platinum ditelluride (space group P-3m1, trigonal), substitutional Br impurity at the Te site, 1 in 18
functional: DFT (PBEsol)
cell length a: 4.036 Å
c-axis lattice parameter: 5.172 Å
⟨dNN⟩ (dopant site, 3-fold coordination): 2.798 Å
per-atom volume change ΔV/V0: 0.143 %

Mg4TeSe3 (space group P-43m, cubic)
functional: r2SCAN+D3(BJ)
remark: doubtful: it includes the strain energy of another functional's geometry
enthalpy of mixing ΔH_mix from the F-43m end members MgTe and MgSe: 16.80 meV per atom

Bi2SSeTe (space group R3m, rhombohedral)
functional: PET-OMat-S+D3(BJ) (machine-learned potential)
modulus of rigidity (Hill average): 18.27 GPa
VRH Young's modulus: 46.63 GPa
elastic stiffness coefficient c11: 72.55 GPa
elastic stiffness coefficient c12: 23.09 GPa
elastic stiffness coefficient c13: 23.54 GPa
elastic stiffness coefficient c33: 40.06 GPa

MnP-type platinum monogermanide
functional: DFT-LDA
N(E) within ~0.2 eV of EF: 0.248 states/eV per atom

NbWS3Se (space group P3m1, trigonal)
functional: PBE+D3(BJ)
cell length a: 3.250 Å
c-axis lattice parameter: 12.20 Å

InGaNAs (space group P3m1, trigonal)
functional: DFT (PBEsol)
lowest q = 0 optical phonon frequency ν_opt (minus sign if imaginary): 67.28 cm^-1

PtPBr (space group P3m1, trigonal), two-dimensional crystal, 2 layers
functional: DFT-LDA
remark: doubtful: it includes the strain energy of another functional's geometry
cleaving energy: 0.2 J m-2

β-silicon carbide, (110) face, 20.0 Å film, hydrogen-capped
functional: AM05
remark: doubtful: it includes the strain energy of another functional's geometry
γ (relative to bulk and molecular H2): -0.019 J m-2

TiNbSi4 (space group P21/m), (010) surface, 5.4 Å film
functional: r2SCAN+rVV10
remark: doubtful: it includes the strain energy of another functional's geometry
surface formation energy: 1.8 J m-2

silica (space group Pna2_1, orthorhombic), neutral interstitial H atom, 24-atom cell
functional: vdW-DF-cx
net magnetic moment of the simulation cell (spin only): 1 μB
maximum local spin moment: 0.760 μB

Si4GeC3 (space group P-43m, cubic), substitutional B impurity at the Ge site, 1 in 4
functional: r2SCAN meta-GGA
cell length a: 4.602 Å
⟨dNN⟩ (dopant site, 4-fold coordination): 1.918 Å
per-atom volume change ΔV/V0: -3.701 %

W2Mo2S7Se (space group P3m1, trigonal)
functional: DFT-LDA
remark: doubtful: it includes the strain energy of another functional's geometry
formation enthalpy: -1.0 eV/atom

Ga2AlAs3 (space group P3m1, trigonal), substitutional Cd impurity at the Al site (site 2 of 2), 1 in 6
functional: DFT (PBEsol)
cell length a: 4.038 Å
c-axis lattice parameter: 19.73 Å
⟨dNN⟩ (dopant site, 4-fold coordination): 2.573 Å
per-atom volume change ΔV/V0: 0.897 %

wurtzite zinc selenide, (11-20) face, 8.1 Å film
functional: DFT (PBE)
average nearest-neighbor distance ⟨dNN⟩: 2.424 Å
film thickness (nucleus to nucleus): 6.398 Å
smallest interatomic separation: 2.402 Å

tetragonal tungsten disilicide (space group I4/mmm, tetragonal), (001) face, 15.6 Å film
functional: DFT (PBEsol)
N(E) within ~0.2 eV of EF: 0.363 states/eV per atom

Bi2Te2Se (space group R-3m, rhombohedral), two-dimensional crystal, 1 layer
functional: PBE+D3(BJ)
average nearest-neighbor distance ⟨dNN⟩: 3.049 Å
out-of-plane distance between the outermost atoms: 7.278 Å
cell length a: 4.265 Å

HfTi3Si8 (space group Amm2, orthorhombic), neutral Si-site vacancy (next to 2 Hf, 4 Si and 2 Ti), 36-atom cell, from the pure elements
functional: DFT-LDA
remark: doubtful: it includes the strain energy of another functional's geometry
E_form: 1.7 eV

NaFeO2 (space group R-3m), (11-20) surface, 8.6 Å film
functional: r2SCAN meta-GGA
N(E) within ~0.2 eV of EF: 0.410 states/eV per atom
degree of spin polarisation around EF: 92.89 %
maximum local spin moment: 3.605 μB

L12 ScPt3, substitutional Li impurity at the Pt site, 8.33% Li
functional: DFT (PBE)
remark: doubtful
N(E) within ~0.4 eV of EF: 0.483 states/eV per atom

VMo3N4 (space group P-3m1), neutral N vacancy (next to 6 Mo), 32-atom cell
functional: DFT (PBEsol)
N(E) within ~0.4 eV of EF: 0.437 states/eV per atom

InGaSe2 (space group P-3m1, trigonal), two-dimensional crystal, 4 layers
functional: PBE+D3(BJ)
electron affinity (EA): 4.7 eV

MgCu2GeTe4 (space group I-4, tetragonal)
functional: DFT (PBEsol)
cell length a: 6.054 Å
c-axis lattice parameter: 12.15 Å

ferroelectric orthorhombic hafnium oxide, (100) face, 7.8 Å film
functional: vdW-DF-cx
VBM depth below vacuum: 7.1 eV

gallium arsenide (space group Cmc2_1, orthorhombic), substitutional Si impurity at the Ga site, under +1% of biaxial strain in the (10-10) plane, 1 in 16
functional: r2SCAN meta-GGA
calculated largest gap near EF: 0.740 eV
calculated E_LUMO − E_HOMO: 0.000 eV
experiment: undoped GaAs (sphalerite, F-43m): band gap 1.42 eV (298 K)